r²SCAN+rVV10 gives TlPb2BiO4 [P4mm] a density of 9.30 g/cm³, an energy above competing phases of 13 meV/atom and a cohesive energy of 3.99 eV/atom.

r2SCAN predicts that LiAsF₆ [R-3] has a density of 3.53 g/cm³, an energy above competing phases of -133 meV/atom and a cohesive energy of 3.80 eV/atom.

r2SCAN predicts that the actinium manganese phosphide AcMn₂P₂ [I4/mmm] has a density of 6.75 g/cm³, an energy above competing phases of -2 meV/atom, a cohesive energy of 4.38 eV/atom and a states at Fermi level of 0.46 per eV per atom.

r²SCAN+rVV10 predicts that YRuO4(O2)Cl [P2/m] has a density of 3.48 g/cm³, an energy above competing phases of 214 meV/atom, a cohesive energy of 4.66 eV/atom and a states at Fermi level of 0.26 per eV per atom.